Simulation summary

PET-OMAD-S (machine-learned potential) run on zinc-blende CuI finished: longitudinal wave velocity of the polycrystalline aggregate = 3.398 km s⁻¹, transverse sound velocity vt of the polycrystalline aggregate = 1.594 km s⁻¹, θD from elastic constants = 179.4 K [experiment: longitudinal speed of sound = 2.797 km/s (zincblende, single crystal, 300 K, Hill average of single-crystal constants, ultrasonic pulse), Debye temperature = 181 K (zincblende)]